formula & case & method & remark & shortest bond length Si-Cl [Å] & longest bond length Si-Cl [Å] & bond length Si-Si [Å] & height above the adsorbate-free surface's top heavy atom [Å] \\
\hline
hydroxylated (1̄11) face of monoclinic-phase HfO₂ bearing 2.3 terminal and 2.3 bridging OH groups per square nanometer & Si atom (in Cl5Si2; bonded to 3 Cl and Si) of the adsorbed product of the step O-H* + Si2Cl6 → O-Si(SiCl3)Cl2* + HCl (SiCl3 = trichlorosilyl), surface coverage 0.76 nm⁻² & r2SCAN+rVV10 & the product may have lower forms & 2.05 & 2.06 & 2.35 & 2.8 \\